Calculated properties

Task: estimate the r2SCAN result for the TiHf₂NbC₄ (010) surface (C2/m) (6.4 Å film).
Answer: mean density of states in a window of roughly ±0.2 eV centred on EF 0.372 states/eV per atom